Crystal; Symmetry; System; Functional; Remark; Result
reaction Ru(CH3CH)Cp(CO)2* → RuCp(CO)2* + CH3CH* on Ru(0001); -; -; rev-vdW-DF2; "this method missed its lab check; the barrier may be too low, as DFT didn't follow the whole path"; intrinsic activation energy of the surface step, from the adsorbed reactant 0.04 eV
isolated Au adatom on the clean p(2×2) buckled-dimer Si(100) surface; -; not reacted with the substrate; rev-vdW-DF2; "the same calculation in r2SCAN+rVV10 missed its lab check; may include a change of the surface itself"; energy required to remove the adatom from the surface to vacuum as a free atom 3.33 eV
clean (100) surface of TiN; -; "F atom (in F5Mo; bonded to Mo) of the adsorbed product of the step MoF6 → MoF5* + F*, at a coverage of 0.86/nm²"; r2SCAN ΔSCF on r2SCAN+rVV10 geometries; "not checked against measurements; the program warned about the relaxation's electronic state; may be in another magnetic state; the product may have lower forms"; F 1s binding-energy shift excluding final-state relaxation, relative to F bound to Mo in gaseous MoF6 and aligned to the vacuum level by adding the adsorbate-free work function -4.39 eV
interstitial H in non-crystalline InGaZnO4; -; 168-atom supercell, sample 2; HISS + transition-state theory with r2SCAN prefactors; "a learned potential made the glass; the activation energy is too high, to judge by measurements"; "activation energy of the defect diffusion coefficient, charge +1, 100–400 °C 1.15 eV; common logarithm of the pre-exponential diffusion constant D₀ in cm² s⁻¹, charge state +1, 100 to 400 °C -1.6"
Mn at the symmetric Σ11 (113)[1-10] tilt GB in face-centered cubic Ir; -; on Ir sites, solute coverage 1.17 atoms/nm²; PBEsol + Landauer transport; "the same calculation in r2SCAN missed its lab check on pure metals' clean boundaries; what a magnetic solute adds depends strongly on the functional; may not be converged"; "RA of the spin-up channel alone 0.603 fΩ m²; RA_↓ 0.664 fΩ m²"
tetragonal LuNi2Si2 (lutetium nickel silicide); I4/mmm, tetragonal; r2SCAN lattice parameters and atomic positions; HSE06 + Boltzmann transport with a constant mean free path; the same calculation in r2SCAN missed its lab check; "1/(e·abs(mean RH)) at 295 K 32.8 ×10²² cm⁻³; μH(295 K) per nm of mean free path 0.197 cm²/(V s)"
amorphous 1:3:6 indium-gallium-zinc oxide; -; "Zn atom (with a share of the trapped electrons; neighbours O at 1.93, 2.05 and 2.06 Å; nearest metal Zn at 2.50 Å; 3.02 Å from the defect) at interstitial H (charge -1; as a hydroxyl; nearest metals Ga at 2.3 Å, Zn at 2.4 Å, Zn at 2.5 Å, Zn at 2.6 Å and Zn at 2.6 Å)"; LAK ΔSCF on r2SCAN geometries; "not checked against measurements; a learned potential made the glass; metals trap two of the electrons, and in HSE06 such forms are almost never as stable as charge +1; includes a lasting rearrangement of the glass; without the cell's charged background, about 0.2 eV higher per unit of positive charge"; Zn 2p core-level binding energy shift relative to the Zn average in the defect-free film 0.05 eV
antipolar orthorhombic (Pbca) Hf0.5Zr0.5O2 doped with 6.25 cat.% Gd, charge-compensated by oxygen vacancies on 1.56% of the O sites; -; lattice-matched to the polar phase's (111) plane under +2% biaxial strain, own minimum-energy orientation, cation disorder from a single Hf15Zr15Gd2O63 SQS; DFT (PBEsol); not checked against measurements; "shortest pseudocubic lattice parameter 5.077 Å; second-longest pseudocubic lattice parameter 5.126 Å; longest pseudocubic lattice parameter 5.285 Å"
neutral Zn atom interacting with a neutral Ta atom in vacuum; -; most stable electronic state found, E = 0 for the dissociated atoms; scalar-relativistic ωB97M-V; "not checked against measurements; lacks spin-orbit coupling, which matters here"; "E_int at R = 1.6 Å 12.75 eV; E_int at R = 1.8 Å 6.011 eV; E_int at R = 2 Å 2.565 eV; E_int at R = 2.2 Å 0.939 eV; E_int at R = 2.4 Å 0.216 eV; E_int at R = 2.6 Å -0.078 eV"
bare beta-Si3N4(0001); -; "reaction Hf(NMe2)3* → Hf(NMe2)2* + NMe2* (further dissociation; following Hf(NMe2)4 → Hf(NMe2)3* + NMe2*; the grafted Hf is bonded to one N of the surface), 1.50 nm² surface cell"; ωB97M-V//r2SCAN+rVV10; "not checked against measurements; other bonds change too; the initial surface has a lower form"; reaction energy, E(products) − E(reactants) 0.90 eV
a parallel bilayer of PtSe2 in AbC AbC stacking; -; sites lettered from the bottom, anions in capitals; DFT-LDA; "not checked against measurements; rough, as the gap is nearly or fully closed"; theoretical E_gap 0.1 eV
oxidative addition RuCl2(CO)2(g) + HCl(g) → RuHCl3(CO)2(g); -; -; ωB97X-D3(BJ); -; q(Ru) (Hirshfeld, product) 0.41 e
GaN (gallium nitride); -; H_i–N_i, charge +1, C1 symmetry, local vibrational mode: the 2nd highest of 7, a bend or wag of H across its bond to N; HSE06 at r2SCAN's lattice; -; ν_harm 1543 cm-1
Rh; Fm-3m; in biaxial tension in (111), equal strains in the plane, free along its normal; DFT (r2SCAN); run without spin, though a magnetic state lies lower at the highest stress; frequency of the softest non-translational phonon mode in a small supercell under 8% biaxial strain (negative values denote imaginary modes) 0.82 THz
BH2N(C(CH3)(NCH(CH3)2))(CH(CH3)2)* → iPr-amd* + BH2* on Cu(111); -; iPr-amd: N,N'-diisopropylacetamidinate; rev-vdW-DF2; not checked against measurements; reaction energy with each species adsorbed separately 1.10 eV
Ge(110)-H surface; -; reaction H* + H* → H2(g) (recombinative desorption) at two top atoms that surface each other across a trough (Ge-H and Sn-H), 1.36 nm² surface cell; HSE06-D3(BJ)//r2SCAN+rVV10; r2SCAN+rVV10 missed its lab check on barriers; "barrier height 1.39 eV; Ea,rev (from adsorbed products) 0.04 eV; overall reaction barrier, maximum energy rise from any state to a subsequent state, including product desorption 1.44 eV"
gaseous In(CH2SiMe3)Cl2; -; name: dichloro(trimethylsilylmethyl)indium; ωB97M-V//ωB97X-D3(BJ); not checked against measurements; "first vertical ionization energy 9.95 eV; adiabatic ionization potential 9.16 eV; EA (vertical) 0.17 eV; electron affinity E(optimized neutral) − E(optimized anion) 1.72 eV; anion VDE 2.70 eV"
PH3⁺ + Mo(CO)2 + 2e⁻ fragmentation channel of gas-phase Mo(CO)2(PH3) under electron impact; -; -; r2SCAN-D4//ωB97X-D3(BJ); "not checked against measurements; a ground state's spin is unsure"; reaction threshold energy from thermochemistry at 0 K 11.60 eV
reaction AlI* → Al* + I* on Al/Ni-terminated NiAl(110) precovered with 3.2 I per nm²; -; surface cell area 0.94 nm²; optB88-vdW//rev-vdW-DF2; "the same calculation in rev-vdW-DF2 missed its lab check on clean surfaces' barriers; the barrier may be too high, as the path starts above the reactants' lowest state; any barrier to entering the layer is left out; an earlier saddle may be higher"; transition-state energy referenced to the vapor-phase reactant -1.29 eV
gas-phase electron-impact ion-pair formation InOCl + e⁻ → InO⁺ (weakly bound complex) + Cl⁻ + e⁻; -; -; PBE0-D3(BJ)//ωB97X-D3(BJ); not checked against measurements; reaction threshold energy from thermochemistry at 0 K 8.50 eV
a shorted capacitor of tetragonal (P4mm) BaTiO3 (001) between RuO2-ended SrRuO3(001) electrodes; -; 17 cation planes thick, ending in BaO, at -1% biaxial strain, cubic perovskite SrRuO3 strained to fit the film, abrupt single-domain model; LDA on r2SCAN+rVV10 geometries; "not checked against measurements; sensitive to spin; a band edge is near the Fermi level in r2SCAN+rVV10, so carriers may spill into the film"; out-of-plane electric field Ez inside the film (negative if antiparallel to P) -2.7 MV/cm
[CrF2(H2O)4]+ + F- = [CrF3(H2O)3] + H2O (aqueous); -; -; r2SCAN-D4/SMD//B3LYP-D4 with no outer waters; "the same calculation in ωB97M-V/SMD missed its lab check; the method's mean absolute error on like measurements is 8.8 log units; a structure keeps a stray imaginary mode"; log10 of the stability constant at 25 °C 18.4
HfO2 on GaAs(110); -; "O atom (bonded to 4 Hf at 2.17 to 2.25 Å; 4.8 Å into the amorphous HfO2 from the interface) in a stack"; HSE06 ΔSCF; "atoms' shifts narrowly missed their lab check; one small model of the interface"; O 1s CLS vs. mean BE inside a-HfO2 0.14 eV
amorphous Ga2O3; -; "O atom (bonded to 3 Ga; 3.64 Å from the defect) at interstitial H (charge -1; as a hydroxyl; nearest metals Ga at 2.4 Å, Ga at 2.7 Å, Ga at 2.8 Å, Ga at 2.9 Å and Ga at 3.1 Å)"; HSE06 on r2SCAN geometries; "such values missed their lab check; a learned potential made the glass; metals trap two of the electrons, and in HSE06 such forms are almost never as stable as charge +1"; NQCC C_Q for ¹⁷O 6.43 MHz